Calculated properties

1. amorphous indium zinc oxide with an atomic In:Zn ratio of 1:5, O vacancy holding one H (charge 0; as H on metal; the missing O was bonded to 2 In and 1 Zn; nearest metals In at 2.3 Å, Zn at 2.5 Å, Zn at 2.6 Å, In at 2.7 Å and In at 2.8 Å): HSE06 (remark: not checked against measurements; a learned potential made the glass; the structure isn't a minimum in HSE06) energy relative to the mean of the two neighbouring charge states (positive if this form is never stable) 1.48 eV
2. amorphous In-Ga oxide (In:Ga = 1:2), O vacancy (charge +1; the missing O was bonded to 1 In and 2 Ga; nearest metals Ga at 1.5 Å, Ga at 1.9 Å, In at 2.4 Å, Ga at 3.5 Å and Ga at 3.5 Å): HSE06 (remark: not checked against measurements; a learned potential made the glass) energy relative to the mean of the two neighbouring charge states (positive if this form is never stable) 1.06 eV
3. amorphous phase of In-Ga-Zn-O with 5:1:3 cation stoichiometry, O vacancy (charge +1; the missing O was bonded to 2 In, 1 Ga and 1 Zn; nearest metals Ga at 2.1 Å, In at 2.2 Å, In at 2.5 Å, Zn at 2.5 Å and In at 3.5 Å): HSE06 (remark: not checked against measurements; a learned potential made the glass; the structure isn't a minimum in HSE06; it may ionize in a larger cell) energy relative to the mean of the two neighbouring charge states (positive if this form is never stable) 0.54 eV
4. Ga2O3 (amorphous), O vacancy (charge +1; the missing O was bonded to 3 Ga; nearest metals Ga at 1.7 Å, Ga at 2.1 Å, Ga at 2.4 Å, Ga at 3.2 Å and Ga at 3.4 Å): HSE06 (remark: not checked against measurements; a learned potential made the glass) energy relative to the mean of the two neighbouring charge states (positive if this form is never stable) 0.52 eV
5. amorphous In-Ga oxide (In:Ga = 1:5), O vacancy (charge +1; the missing O was bonded to 3 Ga; nearest metals Ga at 1.8 Å, Ga at 1.8 Å, Ga at 2.1 Å, Ga at 3.6 Å and Ga at 3.7 Å): HSE06 (remark: not checked against measurements; a learned potential made the glass) energy relative to the mean of the two neighbouring charge states (positive if this form is never stable) 1.04 eV
6. InGaZnO4 quenched into the amorphous state at 3 K ps⁻¹, O vacancy (charge +1; the missing O was bonded to 2 In and 1 Zn; nearest metals Zn at 1.9 Å, In at 2.0 Å, In at 2.0 Å, Ga at 3.3 Å and Zn at 3.6 Å): HSE06 (remark: not checked against measurements; a learned potential made the glass) energy relative to the mean of the two neighbouring charge states (positive if this form is never stable) 0.78 eV
7. amorphous indium gallium oxide with an atomic In:Ga ratio of 1:1, O vacancy holding two H (charge +1; as H2; the missing O was bonded to 1 In and 2 Ga; nearest metals Ga at 1.8 Å, In at 2.1 Å, Ga at 3.0 Å, Ga at 3.0 Å and Ga at 3.2 Å): HSE06 (remark: not checked against measurements; a learned potential made the glass; it may ionize in a larger cell) energy relative to the mean of the two neighbouring charge states (positive if this form is never stable) 1.44 eV
8. amorphous phase of In-Ga-Zn-O with 2:1:2 cation stoichiometry, O vacancy (charge +1; the missing O was bonded to 1 In and 2 Ga; nearest metals Ga at 1.6 Å, Ga at 2.0 Å, In at 2.5 Å, Zn at 3.4 Å and Zn at 3.5 Å): HSE06 (remark: not checked against measurements; a learned potential made the glass; the structure isn't a minimum in HSE06; it may ionize in a larger cell) energy relative to the mean of the two neighbouring charge states (positive if this form is never stable) 0.78 eV